Simulation summary

NaGeO6I (P312) / PET-OMat-S (machine-learned potential) (remark: without LO-TO splitting) / highest-frequency Γ mode without LO–TO splitting 674 cm-1
Ga3P2As (I-4m2, #119), (001) biaxial strain, ε = -3% / GFN1-xTB (tight binding) / cell volume per atom 22.2 Å³ per atom
Sn2GeSe3 (P3m1, #156), (11-20) biaxial strain, ε_∥ = +1.6%, ε_⊥ = 0 / DFT (LDA) / E_strained − E_unstrained 4.262 meV atom⁻¹ / average of the two in-plane principal stresses (tension taken as positive) 1.681 GPa
BiScS3 (R3c, #161) / mTASK / effective mass of electrons 0.79 mₑ
ZrPtNiZn (I-4m2) / DFT-r2SCAN (remark: without LO-TO splitting) / highest-frequency Γ mode without LO–TO splitting 205 cm-1
InCuBa2 (Fm-3m, #225) / DFT-PBEsol / cell volume per atom 32.9 Å³ per atom
YScSe2 (R3m) / DFT-HSE06 / average DOS within approximately ±0.2 eV of the Fermi level 0.197 states/eV per atom / mean Fermi speed 3.042 10⁵ m/s
SiPb (Ibam, #72), in the SiSn lattice / DFT-r2SCAN / mean NN distance 2.556 Å / average of the 4 shortest interatomic distances from the Pb site 2.893 Å
ordered FrTlI1.5Br0.5 (Pm, #6), +2% [001] uniaxial strain / DFT-HSE06 / lowest ω_opt(Γ) (< 0 if imaginary) 12.55 cm-1
MoHf3C2Si2 (P3m1, #156) / DFT-PBEsol / elastic stiffness constant C33 332.6 GPa / elastic stiffness constant C44 166.9 GPa / Voigt-Reuss-Hill Poisson ratio ν_VRH 0.238 / longitudinal sound velocity v_l (polycrystalline) 5.848 km s⁻¹ / polycrystalline transverse sound velocity 3.429 km s⁻¹ / elastic-constant Debye temperature T_D 465.2 K
Ni5V (P4/mmm, #123) / TM / average DOS within approximately ±0.2 eV of the Fermi level 1.264 states/eV per atom / spin polarisation near the Fermi level -46.06 % / largest atomic spin magnetic moment 0.717 Bohr magnetons
ordered Zn0.25Mg0.75Se0.25Te0.25S0.5 (Pmm2, #25) / DFT-PBEsol / ε(0) 8.2
AlEuSr2 (P4mm, #99) / SevenNet-0 (machine-learned potential) (remark: without LO-TO splitting) / highest-frequency Γ mode without LO–TO splitting 169 cm-1
HgGeS (P3m1, #156), (0001) biaxial strain, ε = -2.4% / r2SCAN+rVV10 / lowest ω_opt(Γ) (< 0 if imaginary) 19.40 cm-1
CdHgZn4S6 (P3m1) / DFT-HSE06 / cell volume per atom 21.8 Å³ per atom
Cd3Ca2SrO6 (C2/m, #12) / DFT-PBEsol / bulk modulus B_0 121 GPa